Simulation summary

## baddeleyite-type HfO₂, fluorine–fluorine defect pair (F_O–F_O), ground-state configuration in each charge state
DFT (r2SCAN) results
remark: the pair may not be bound; not checked against measurements
(+2/0) transition level above the valence band: 4.42 eV
pressure derivative of the (+2/0) level position above the valence-band maximum: -9 meV/GPa
rate of change with pressure of EC − ET for the (+2/0) level: 15 meV/GPa

## RuAl (Pm-3m, cubic), S randomly substituted for Al, 12% of Al sites, equivalent to 6.1 per 100 total lattice sites
r²SCAN on PBEsol geometries results
approximate relative contribution of ruthenium to the PDOS at EF: 99 %
approximate relative contribution of aluminum to the PDOS at EF: 0.0 %
approximate relative contribution of sulfur to the PDOS at EF: 1 %

## gas-phase dissociation MoO2Cl2(SMe2) → MoO2Cl(SMe2) + Cl
PBE0-D3(BJ)//ωB97X-D3(BJ) results
remark: not checked against measurements
bond strength (BDE, 0 K): 3.34 eV

## CoCl₂(10-14) slab, reaction Co* + CH3CN(g) → Co(CH3CN)* at a top Co atom (originally bonded to 5 Cl), surface unit cell of 1.49 nm²
rev-vdW-DF2//r²SCAN+rVV10 results
remark: not checked against measurements
reaction energy of the ligand uptake step: -0.72 eV

## amorphous InGaZnO₄ quenched at 3 K/ps, O atom (bonded to 2 In, 1 Ga and 1 Zn; 3.84 Å from the defect) at an O vacancy (charge +2; the missing O was bonded to 2 In and 2 Ga; nearest metals Ga at 2.0 Å, Ga at 2.3 Å, In at 2.5 Å, In at 2.5 Å and Ga at 3.0 Å)
LAK on r²SCAN geometries results
remark: such values missed their lab check; a learned potential made the glass
¹⁷O QCC (C_Q): 2.15 MHz

## PbZrO₃ (Pbam, orthorhombic), yttrium substituting for zirconium (Y_Zr)
DFT (r2SCAN) results
no. of unpaired electrons for defect charge 0: 1
no. of unpaired electrons for defect charge -1: 0.0

## β-Si₃N₄(0001) termination carrying 6.0 NH₂ + 6.0 NH per nm², Br atom (bonded to Ti; accepting 2 H bonds from N; one of 4 alike) of intact adsorbed TiBr4, 0.67 nm⁻² coverage
PBEsol ΔSCF on r²SCAN+rVV10 geometries results
remark: not checked against measurements; less sure, as electrons probably drifted into a level that the hole pulls down
Br 3d5/2 binding energy minus that of Br bonded to Ti in gaseous TiBr₄: -3.14 eV

## vapor-phase Mg(NCO)₂ splitting into neutral Mg(NCO) and NCO fragments
PBE0-D3(BJ)//ωB97X-D3(BJ) results
remark: not checked against measurements
bond strength (BDE, 0 K): 4.59 eV

## TiN(111), with a full layer of O in the places of the next N, after adsorbing 3.2 Cl per nm², surface unit cell of 0.93 nm²
r²SCAN+rVV10 results
remark: a rebuilt layer, which a real surface needn't reach
mean Bader charge before the modification, lifted surface Ti bonded to 1 Cl of the added atoms: 2.09 e
mean q_Bader(Ti) after modification, lifted surface Ti bonded to 1 added Cl atoms: 2.21 e
mean intact Ti–O back-bond length prior to modification for a raised surface Ti atom that binds 1 added Cl: 1.957 Å
Ti–O bond length following modification, averaged over the intact back bonds of raised surface Ti bonded to 1 added Cl: 1.831 Å

## LuNiSn₄ (Cmmm, orthorhombic), crystal structure from r2SCAN, cell edges a, c, b in order of increasing length
LAK + Boltzmann transport with a constant mean free path results
remark: not checked against measurements
transverse Lorentz-force magnetoresistance Δρ/ρ (mean over three axes, B × MFP = 100 T nm): 6.1 %
transverse Lorentz-force magnetoresistance Δρ/ρ (mean over three axes, B × MFP = 1000 T nm): 110 %
three-axis-averaged longitudinal orbital magnetoresistance at Bλ = 100 T·nm: 2.7 %
three-axis-averaged longitudinal orbital magnetoresistance at Bλ = 1000 T·nm: 28 %

## cubic In₂O₃, carbon substituting for indium (C_In), at the 24d position, 6 × O at ⟨d⟩ = 2.19 Å
r²SCAN with HSE06 band edges + a hydrogenic model with r²SCAN's band mass results
remark: the host's gap may be too narrow; this method missed its lab check
(+1/0) donor level above the valence band: 2.58 eV
donor ionization energy (+1/0): 0.03 eV

## CH₂C(CH)NC(CH₃)NC(CH₂)CH₂* decomposition to CH₂C(CH₂)NC(CH₃)NCCH₂* + CH* on an Ni-terminated δ-Ni₂Si(100) slab with axes labelled so that b < a < c
RPBE//rev-vdW-DF2 results
activation barrier relative to the adsorbed reactant: 1.33 eV